First-principles data

Mo4O5 [I41/amd]; r²SCAN; G: 88 GPa; elastic modulus: 223 GPa
CaY3H8 [Pm-3m]; r²SCAN; G: 52 GPa; elastic modulus: 126 GPa
triplite-type LiFe(SO4)F; r2SCAN+U; G: 33 GPa; elastic modulus: 87 GPa
Fe2CoAl5 [P4/mmm]; r²SCAN; G: 114 GPa; elastic modulus: 278 GPa
FeMoO3 [R3c]; r2SCAN+U; G: 74 GPa; elastic modulus: 199 GPa
MgS [I4/mcm]; r²SCAN; G: 16 GPa; elastic modulus: 44 GPa
Fe2Ti3N3 [I4/mmm]; r²SCAN; G: 152 GPa; elastic modulus: 376 GPa
K2Hg2O2(O2) [Cmmm]; r²SCAN; G: 12 GPa; elastic modulus: 33 GPa
NiZn3 [Pm-3m]; r²SCAN; G: 44 GPa; elastic modulus: 120 GPa
BeB2O4 [I-42d]; r²SCAN; G: 203 GPa; elastic modulus: 494 GPa
Th2GaSi3 [Imm2]; r²SCAN; G: 43.1 GPa; elastic modulus: 114 GPa
Cu3Re2O10 [P-1]; r2SCAN+U+rVV10; G: 13 GPa; elastic modulus: 33 GPa
TiV5Ga2 [P-4m2]; r²SCAN; G: 69 GPa; elastic modulus: 176 GPa
Mn2RuP3 [Pnma]; r²SCAN; G: 108 GPa; elastic modulus: 249 GPa
Li2Si2O5·10H2O [Cc]; r2SCAN+rVV10; G: 13 GPa; elastic modulus: 33 GPa
Fe2NF3 [P21/c]; r2SCAN+U; G: 28 GPa; elastic modulus: 74 GPa
Nb4O5 [Cmmm]; r²SCAN; G: 116 GPa; elastic modulus: 297 GPa
Ti4Ta3Mn [Im-3m]; r²SCAN; G: 44 GPa; elastic modulus: 120 GPa
Mn2O3 [C2/c]; r2SCAN+U; G: 79 GPa; elastic modulus: 205 GPa
Mn2CuGa [P4/mmm]; r²SCAN; G: 51 GPa; elastic modulus: 129 GPa
LiCdBi [Pnma]; r2SCAN+D4; G: 17 GPa; elastic modulus: 42 GPa
CaLaHfB3N6 [P-1]; r2SCAN+rVV10; G: 62 GPa; elastic modulus: 160 GPa
Fe2Si2O7 [Aea2]; r2SCAN+U; G: 20 GPa; elastic modulus: 52 GPa
Fe2Pd3CuAl6 [P4/mmm]; r²SCAN; G: 76 GPa; elastic modulus: 195 GPa
Co5Si3 [P63/mcm]; r²SCAN; G: 88 GPa; elastic modulus: 231 GPa
Sr8ON4 [F-43m]; r2SCAN+rVV10; G: 18 GPa; elastic modulus: 49 GPa
ScTiRuO6 [P312]; r2SCAN+U; G: 90 GPa; elastic modulus: 233 GPa
NaTlRhMo2O3(PO4)3 [Pmn21]; r2SCAN+U; G: 62 GPa; elastic modulus: 161 GPa
orthorhombic Fe2P; r²SCAN; G: 105 GPa; elastic modulus: 271 GPa
KNiO2 [C2/m]; r2SCAN+U; G: 20 GPa; elastic modulus: 51 GPa
Cr5CoGa3 [I4mm]; r²SCAN; G: 84 GPa; elastic modulus: 200 GPa
MgSO3·5H2O [P1]; r2SCAN+rVV10; G: 13 GPa; elastic modulus: 35 GPa